DFT results

Y4SeO3F4 in I4mm, No. 107 by PBEsol (remark: doubtful: the cell and its end members may not have kept one structure) -> mixing energy relative to YOF and YSeF in the P4/nmm structure 224.3 meV atom⁻¹
cobalt monosilicide in Immm, No. 71, +3.38% [010]/[001] shear strain by WC -> DOS near EF (about ±0.2 eV) 0.550 states/eV per atom, average Fermi velocity 3.036 10⁵ m/s
trilithium niobate in I4/mmm, No. 139, under an applied pressure of 1.5 GPa by HISS+SOC -> calculated minimum direct energy gap 3.455 eV
TiNiCuAl in F-43m, No. 216, -0.5% equibiaxial strain in (001) by MACE-MPA-0 (machine-learned potential) -> volume per atom 13.2 A^3/atom
Cu3O in P6_322, No. 182 by PBEsol -> softest optical mode frequency at q = 0 (negative if unstable) 63.83 cm^-1
Fr2BaSrF6 in Fm-3m, No. 225, biaxially strained by +2% in the (111) plane, cell otherwise fixed by HSE06 -> softest optical mode frequency at q = 0 (negative if unstable) -52.61 cm^-1
Ba2AuIn3 in Cm, No. 8 by PET-OMat-S (machine-learned potential) -> softest optical mode frequency at q = 0 (negative if unstable) 46.00 cm^-1
LaZn4In in Cmmm, No. 65, keeping the LaCu4In lattice by r2SCAN+SOC -> DOS near EF (about ±0.2 eV) 0.241 states/eV per atom
Ca2RhPdZn in Cm, No. 8 by HSEsol -> calculated bandgap energy 0.00 eV
Cd4SnGeO8 in C2/m, No. 12, +1.5% equibiaxial strain in (010) by MACE-MPA-0 (machine-learned potential) -> softest optical mode frequency at q = 0 (negative if unstable) 61.88 cm^-1
vanadium aluminium carbide in R-3m, No. 166 by PBEsol -> volume per atom 11.9 A^3/atom
Sn2Si3Ge3 in Pm by GFN1-xTB (tight binding) -> volume per atom 25.1 A^3/atom
ordered NiGa0.5Al0.5 in Fm-3m, No. 225 by PBEsol -> resistivity ρ at 300 K 7.4 μΩ-cm
Nb2AgC in P6_3/mmc, No. 194 by MS-PBEl -> formation enthalpy -0.28 eV per atom
Al5PBi2Sb2 in R3m by HSE06 -> calculated minimum direct energy gap 0.409 eV
PtNiCu6 in P4/mmm, No. 123 by EAM (force field) (remark: without LO-TO splitting) -> highest-frequency Γ mode without LO–TO splitting 287 cm^-1